Calculated properties

[LDA] Si2H2Cl4 (P2_1/c): conduction-band effective mass = 1.63 m₀
[mBJ] magnesium tetraboride (Pnma): conduction-band effective mass = 0.47 m₀
[rSCAN] RbKCu2C4 (P-4m2), at 6 GPa: conduction-band effective mass = 0.27 m₀
[r²SCAN] Ag2SiSeTe2 (Cmc2_1), -1.6% biaxial strain in the (100) plane: conduction-band effective mass = 0.14 m₀
[LDA] C2H2N2S (Pnma): conduction-band effective mass = 1.71 m₀
[r2SCAN+rVV10] SiN2 (Pa-3), +2.4% uniaxial strain along [001]: conduction-band effective mass = 0.62 m₀
[r2SCAN+rVV10] C10H14MgN4O8 (P-1), at 1 GPa (remark: doubtful): conduction-band effective mass = 2.46 m₀
[optPBE-vdW] LiBeP (P6_3/mmc): conduction-band effective mass = 0.31 m₀
[SCAN+rVV10] lanthanum copper oxysulfide (P4/nmm): conduction-band effective mass = 0.59 m₀
[r2SCAN+D3(BJ)] silver tetrachlorogallate (P-1): conduction-band effective mass = 0.46 m₀
[LAK] Tl2VSCl5 (I4mm), on the lattice of Tl2TaSCl5: conduction-band effective mass = 2.40 m₀
[GGA-PBEsol] ScInPbCl6 (P312), on the lattice of ScInPbBr6: conduction-band effective mass = 2.91 m₀
[LDA] ZnSnS3 (R-3): conduction-band effective mass = 0.12 m₀
[GGA-PBEsol] Cs3KAg2Sb2 (Pm) (remark: doubtful): conduction-band effective mass = 0.43 m₀
[HLE17] Sn3SiS4Se4 (P2/m), -0.75% biaxial strain in the (100) plane: conduction-band effective mass = 0.47 m₀
[mBJ] Ir2BiAsS2 (P2_1): conduction-band effective mass = 0.78 m₀
[GGA-PBEsol] Cs2SrTe2 (Ibam): conduction-band effective mass = 0.29 m₀
[N12] KBaSb (P-62m): conduction-band effective mass = 0.12 m₀
[GLLB-SC] delafossite copper gallium oxide (R-3m), +1.5% uniaxial strain along [11-20]: conduction-band effective mass = 0.44 m₀
[GGA-PBEsol] AlH3 (R-3c): conduction-band effective mass = 0.32 m₀
[HSE06+D3] ytterbium(II) bromide (P-3m1): conduction-band effective mass = 0.32 m₀
[GGA-PBEsol] SrCaO2 (R-3m), -1% biaxial strain in the (0001) plane: conduction-band effective mass = 0.52 m₀
[r²SCAN] SrGeBr6 (R-3m): conduction-band effective mass = 0.33 m₀
[PBEsol+D3(BJ)] CdBi2S4 (R-3m): conduction-band effective mass = 0.22 m₀
[HSE] Na2MgZrSeS3 (Pm): conduction-band effective mass = 0.51 m₀
[r²SCAN] Rb2LiAsF6 (Fm-3m) (remark: doubtful): conduction-band effective mass = 1.44 m₀
[HSE] Pb4SSe3 (Cmmm) (remark: doubtful): conduction-band effective mass = 0.16 m₀
[GGA-PBEsol] LiAgC2 (P-6m2), +3% biaxial strain in the (0001) plane: conduction-band effective mass = 0.32 m₀
[r²SCAN] Ca2AuO2Cl (R-3m): conduction-band effective mass = 0.57 m₀
[GGA-PBEsol] Sc4In3N7 (I4/mmm), -1% biaxial strain in the (001) plane: conduction-band effective mass = 0.27 m₀
[EV93] CaGa4O7 (C2/c): conduction-band effective mass = 0.39 m₀
[GGA-PBEsol] ZrGeSi4N8 (I-4): conduction-band effective mass = 0.50 m₀